PBEsol+DMFT predicts that the (110) facet of NbMnFeAl (F-43m) (4.2 Å film) has a calculated Eg of 0.00 eV. DFT (PBEsol) gives Ir3RhAl12 (Imm2) a calculated Eg of 0.00 eV. DFT (r2SCAN) predicts that a two-dimensional crystal of V2MoS6 (C2/m) (1 layer) has a calculated Eg of 0.00 eV. DFT (PBEsol) predicts that χ-WCo3 has a calculated Eg of 0.00 eV. HISS+SOC gives the (001) surface of PdAgF4 (P21/c) (5.6 Å film) (remark: doubtful: a missing or small moment may come from starting with too little spin, or none) a calculated Eg of 0.00 eV. hybrid DFT (HSE06) gives MnCoSn4 (I422) a calculated Eg of 0.00 eV. DFT (PBEsol) predicts that Rb4In4PoTe3 (Cm) has a calculated Eg of 0.00 eV. hybrid DFT (HSE06) gives PtAl4Ge (P4/mmm) a calculated Eg of 0.00 eV.